DFT results

r2SCAN ΔSCF on r2SCAN+rVV10 geometries gives a Hf atom (in C7H12HfN; bonded to H, N and 5 C, and to O of the surface) of the adsorbed product of the step O-Hf(C5H5)(NMe2)2* + H2 → O-HfH(C5H5)(NMe2)* + HNMe2 (earlier: HfCp(NMe2)3 binds at O-H and loses NMe2 as HNMe2) on α-cristobalite SiO2(101) with 4.9 single silanols per nm² (coverage 0.61 per nm²) (remark: its lab check passed, but had no case like this; its calibration, in a metal, may not carry over; the product may have lower forms; less sure for a transition metal in a compound) a core-level Hf 4f7/2 binding energy (from the vacuum level of the adsorbate-free surface, calibrated to one measured line) of 21.55 eV.

DFT-HSE06 predicts that a W substitutional on Ga in α-GaN (global-minimum configuration found for each charge state) (remark: not checked against measurements) has a lowest principal value of the elastic dipole (positive if it expands the crystal) (charge +2, Fermi level at the valence band top) of 2.3 eV, a middle principal value of the elastic dipole (positive if it expands the crystal) (charge +2, Fermi level at the valence band top) of 9.2 eV and a highest principal value of the elastic dipole (positive if it expands the crystal) (charge +2, Fermi level at the valence band top) of 11.2 eV.

scalar-relativistic r2SCAN gives an isolated pair of neutral Sr and Tc atoms (lowest electronic state found, classical scattering by the repulsive part of the potential, Sr striking Tc at rest, by laboratory energy) (remark: not checked against measurements) a nuclear stopping cross section (at 189 eV) of 441 eV Å², a nuclear stopping cross section (at 568 eV) of 859 eV Å², a nuclear stopping cross section (at 1895 eV) of 1590 eV Å² and a nuclear stopping cross section (at 5685 eV) of 2480 eV Å².

PBEsol (partly with r2SCAN force constants) + T-matrix and Boltzmann transport predicts that an Y substitutional on Ga in Ga1 In1 O4 Zn1 (space group R3m) (ordered host, 1×10²⁰ defects per cm³ in charge state 0) (remark: the same calculation in r2SCAN missed its lab check; the real, disordered material conducts heat much less well) has a mean phonon-defect scattering rate from the mass change alone (0.5 THz) of 0.00047 ns⁻¹, a mean phonon-defect scattering rate from the mass change alone (1 THz) of 0.0075 ns⁻¹, a mean phonon-defect scattering rate from the mass change alone (1.5 THz) of 0.042 ns⁻¹, a mean phonon-defect scattering rate from the mass change alone (2 THz) of 0.13 ns⁻¹, a mean phonon-defect scattering rate from the mass change alone (3 THz) of 0.35 ns⁻¹ and a mean phonon-defect scattering rate from the mass change alone (4 THz) of 3.5 ns⁻¹.

DD-r2SCAN predicts that interstitial Ni in zinc-blende SiGe (space group F-43m) (an ordered alloy, in its lowest form at each charge) (remark: not checked against measurements) has a lowest principal value of the elastic dipole (positive if it expands the crystal) (charge 0) of 2.1 eV, a middle principal value of the elastic dipole (positive if it expands the crystal) (charge 0) of 2.1 eV and a highest principal value of the elastic dipole (positive if it expands the crystal) (charge 0) of 4.8 eV.

transition-state theory on ωB97M-V//PBE0-D3(BJ) predicts that the gas-phase reaction Pb(OMe)4 → PbH(OMe)3 + HCHO (remark: not checked against measurements) has a log10 of the high-pressure rate constant in s⁻¹ (200 °C) of -8.3, a log10 of the high-pressure rate constant in s⁻¹ (300 °C) of -4.5 and a log10 of the high-pressure rate constant in s⁻¹ (400 °C) of -1.8.

harmonic transition-state theory on RPBE//rev-vdW-DF2 predicts that the reaction CH2C* → CH2* + C* on Si-terminated PtSi(011) (axes b < a < c) has a log10 of the backward rate constant in s⁻¹ (300 °C, per site at unit coverages) of 4.3.

ωB97M-V/SMD//B3LYP-D4 with no outer waters predicts that the aqueous conversion of [VCl2(OH)(H2O)3] (octahedral, triplet) to [VCl2(OH)(H2O)2] (trigonal bipyramidal, triplet) (balanced with H2O(l)) (remark: not checked against measurements) has a standard Gibbs energy change at 25 °C of 14.4 kJ/mol.